DFT results

- the reaction CH3NC(CH3)(O)NCH3* → Me-amd* + O* on Ru(10-11), Me-amd: N,N'-dimethylacetamidinate: harmonic transition-state theory on RPBE//rev-vdW-DF2 decadic logarithm of the forward rate coefficient in s⁻¹ at 200 °C 8.5, decadic logarithm of the forward rate coefficient in s⁻¹ at 300 °C 9.4, decadic logarithm of the forward rate coefficient in s⁻¹ at 400 °C 10.0, base-10 logarithm of the per-site reverse rate constant in s⁻¹ at 300 °C and unit coverages -2.4
- reaction Ni(dmap)2* + H* → Ni(dmap)* + Hdmap* on Si-terminated NiSi2(111), Hdmap: 1-dimethylamino-2-propanol, dmap: 1-dimethylamino-2-propoxide: harmonic transition-state theory on r²SCAN+rVV10//rev-vdW-DF2 (remark: the same calculation in rev-vdW-DF2 missed its lab check on barriers; the path may rise further; only an estimate, as no saddle converged) log10 k$_{fwd}$ (s⁻¹ per site, unit coverages) at 200 °C -3.6, log10 k$_{fwd}$ (s⁻¹ per site, unit coverages) at 300 °C -0.8, log10 k$_{fwd}$ (s⁻¹ per site, unit coverages) at 400 °C 1.2, base-10 logarithm of the per-site reverse rate constant in s⁻¹ at 300 °C and unit coverages -20.9
- CH$_3$C(O)CHCHCHCHCH(ads) → CH$_2$C(O)CHCHCHCHCH(ads) + H(ads) on the Mo(110) surface: harmonic transition-state theory on optB88-vdW//rev-vdW-DF2 (remark: the same calculation in rev-vdW-DF2 missed its lab check on barriers) decadic logarithm of the forward rate coefficient in s⁻¹ at 200 °C 4.9, decadic logarithm of the forward rate coefficient in s⁻¹ at 300 °C 6.3, decadic logarithm of the forward rate coefficient in s⁻¹ at 400 °C 7.3, base-10 logarithm of the per-site reverse rate constant in s⁻¹ at 300 °C and unit coverages 0.7
- the reaction H2* → 2 H* on Al/Ir-terminated IrAl(110): harmonic transition-state theory on r²SCAN+rVV10//rev-vdW-DF2 (remark: the same calculation in rev-vdW-DF2 missed its lab check on barriers; it probably has a faster way to split; the saddle is mainly another motion than the bond's breaking) decadic logarithm of the forward rate coefficient in s⁻¹ at 200 °C 11.0, decadic logarithm of the forward rate coefficient in s⁻¹ at 300 °C 11.0, decadic logarithm of the forward rate coefficient in s⁻¹ at 400 °C 11.1, base-10 logarithm of the per-site reverse rate constant in s⁻¹ at 300 °C and unit coverages 0.7, log10 of the reaction probability per incident gas molecule at 300 °C -0.6
- the reaction Al(CH3)3Br* → Al(CH3)3* + Br* on Al/Sc-terminated Al3Sc(111): harmonic transition-state theory on rev-vdW-DF2 (remark: this method missed its lab check on barriers; an adsorbate has partly split) decadic logarithm of the forward rate coefficient in s⁻¹ at 200 °C 11.8, decadic logarithm of the forward rate coefficient in s⁻¹ at 300 °C 12.0, decadic logarithm of the forward rate coefficient in s⁻¹ at 400 °C 12.0
- the reaction SiClCH2CHCH2* → SiCH2CHCH2* + Cl* on Ni-terminated δ-Ni2Si(100) (axes b < a < c): harmonic transition-state theory on r²SCAN+rVV10//rev-vdW-DF2 (remark: the same calculation in rev-vdW-DF2 missed its lab check on barriers) decadic logarithm of the forward rate coefficient in s⁻¹ at 200 °C 9.5, decadic logarithm of the forward rate coefficient in s⁻¹ at 300 °C 10.1, decadic logarithm of the forward rate coefficient in s⁻¹ at 400 °C 10.5, base-10 logarithm of the per-site reverse rate constant in s⁻¹ at 300 °C and unit coverages 7.5
- NH$_2$* → NH* + H* over Rh(111) with a NH precoverage of 6.0 per nm², supercell area of 1.01 nm²: harmonic transition-state theory on RPBE//rev-vdW-DF2 decadic logarithm of the forward rate coefficient in s⁻¹ at 200 °C 0.8, decadic logarithm of the forward rate coefficient in s⁻¹ at 300 °C 3.0, decadic logarithm of the forward rate coefficient in s⁻¹ at 400 °C 4.6, base-10 logarithm of the per-site reverse rate constant in s⁻¹ at 300 °C and unit coverages 3.0
- the reaction Al(iPr-amd)I* → AlI* + iPr-amd* on Al-terminated θ-CuAl2(001), iPr-amd: N,N'-diisopropylacetamidinate: harmonic transition-state theory on optB88-vdW//rev-vdW-DF2 (remark: the same calculation in rev-vdW-DF2 missed its lab check on barriers) decadic logarithm of the forward rate coefficient in s⁻¹ at 200 °C 7.1, decadic logarithm of the forward rate coefficient in s⁻¹ at 300 °C 8.3, decadic logarithm of the forward rate coefficient in s⁻¹ at 400 °C 9.1, base-10 logarithm of the per-site reverse rate constant in s⁻¹ at 300 °C and unit coverages 8.6